First-principles data

Ca2Pd3Al4Ge in P-4m2, strontium substitutional on calcium, 1/8 substitution by PET-MAD-S 1.6 (machine-learned potential) -> substitutional energy 0.1 eV
L12 VIr3, niobium substitutional on vanadium, 1/8 substitution by r2SCAN+SOC -> substitutional energy -0.4 eV
hafnium germanate (HfGeO4) in C2/c, nitrogen substitutional on oxygen, 1/16 substitution by MACE-MPA-0 (machine-learned potential) -> substitutional energy 4.8 eV
ScAu2Zn in Fm-3m, Ta substituting for Sc, 1 in 8 by HSE06 -> substitutional energy 2.3 eV
MgZnSe2 in I-42d, antimony substitutional on magnesium, 1/8 substitution by r2SCAN -> substitutional energy 4.8 eV
InAl3B2As6 in P1, lead substitutional on aluminum (site 2 of 3), 1/6 substitution by r2SCAN+SOC (remark: doubtful: it includes the strain energy of another functional's geometry) -> substitutional energy 2.5 eV
In4Al4P7As in Pm, germanium substitutional on indium (site 3 of 4), 1/8 substitution by LDA (remark: doubtful: it includes the strain energy of another functional's geometry) -> substitutional energy 1.0 eV
nickel aluminum oxide (NiAl2O4) in I41/amd, hafnium substitutional on aluminum, 1/8 substitution by N12 -> substitutional energy -1.0 eV
Si2C in Cm, B substituting for C (site 1 of 4), 1 in 12 by r2SCAN (remark: doubtful) -> substitutional energy -0.7 eV
PdPtGe in P63mc, aluminum substitutional on germanium, 1/12 substitution by r2SCAN+D3(BJ) (remark: doubtful: it includes the strain energy of another functional's geometry) -> substitutional energy -1.0 eV
W3ReS7Se in P3m1, tellurium substitutional on sulfur (site 7 of 7), 1/21 substitution by SOGGA11 (remark: doubtful: it includes the strain energy of another functional's geometry) -> substitutional energy 1.0 eV
Ba2Zn4In3Sn in C222, copper substitutional on zinc (site 2 of 3), 1/12 substitution by SevenNet-0 (machine-learned potential) -> substitutional energy 0.4 eV
AgCuHgSiSe4 in I-4, indium substitutional on mercury, 1/4 substitution by PBEsol -> substitutional energy -0.2 eV
Sc3Cu4Sn2 in P31m, Pt substituting for Cu (9-fold site), 1 in 12 by WC (remark: doubtful: it includes the strain energy of another functional's geometry) -> substitutional energy -1.3 eV
Sc6PTe3Se2 in C2/m, Mo substituting for Sc (site 2 of 2), 1 in 18 by r2SCAN -> substitutional energy 3.7 eV
Sc3HfC2Sb2 in P3m1, titanium substitutional on scandium (site 2 of 3), 1/12 substitution by PET-OMat-S (machine-learned potential) -> substitutional energy 0.2 eV
NbCo4Cu in F-43m, iridium substitutional on cobalt, 1/16 substitution by PBEsol -> substitutional energy 0.0 eV
TiSn3S6Te2 in P3m1, phosphorus substitutional on sulfur (site 3 of 6), 1/24 substitution by LDA (remark: doubtful: it includes the strain energy of another functional's geometry) -> substitutional energy 1.5 eV
Ti4Nb3VN8 in Cm, molybdenum substitutional on titanium (site 3 of 4), 1/12 substitution by HSE06 (remark: doubtful: the cell isn't fully relaxed) -> substitutional energy 3.3 eV
tin ditelluride (SnTe2) in P63mc, aluminum substitutional on tin, 1/8 substitution by vdW-DF3-opt1 (remark: doubtful: it includes the strain energy of another functional's geometry) -> substitutional energy -0.5 eV
Ca4SeTe3 in Cmmm, arsenic substitutional on selenium, 1/4 substitution by PBEsol -> substitutional energy 2.7 eV
BC8 silicon, substitutional chromium dopant, 1/64 substitution by LDA (remark: doubtful: it includes the strain energy of another functional's geometry) -> substitutional energy 1.9 eV
CuZrP2 in P4/nmm, cobalt substitutional on copper, 1/8 substitution by SevenNet-l3i5 (machine-learned potential) -> substitutional energy -0.8 eV
monoclinic barium iridate in C2/m, cobalt substitutional on iridium (site 2 of 4), 1/6 substitution by PBEsol -> substitutional energy -1.4 eV
AuGaSe2 in P42/m, phosphorus substitutional on selenium, 1/16 substitution by HSE06 -> substitutional energy 1.8 eV
orthorhombic copper germanium selenide, ruthenium substitutional on copper, 1/10 substitution by vdW-DF-C09 (remark: doubtful: it includes the strain energy of another functional's geometry) -> substitutional energy 1.7 eV
Fe3Al2Si3 in P-1, germanium substitutional on silicon (6-fold site), 1/12 substitution by r2SCAN -> substitutional energy 0.6 eV
AuAg2 in P-62m, lithium substitutional on gold (site 1 of 2), 1/9 substitution by PBEsol -> substitutional energy -0.6 eV
MgNi2P2 in I4/mmm, cobalt substitutional on nickel, 1/10 substitution by PBEsol -> substitutional energy -0.1 eV
Ta2CrFe in Fm-3m, Cu substituting for Fe, 1 in 8 by HSE06 -> substitutional energy 0.5 eV
Cu6GaO8 in I4/mmm, gold substitutional on copper, 1/12 substitution by HSE06 -> substitutional energy 1.2 eV
CdHgZnTe3 in P3m1, indium substitutional on zinc (site 2 of 2), 1/8 substitution by r2SCAN+D4 (remark: doubtful) -> substitutional energy 0.8 eV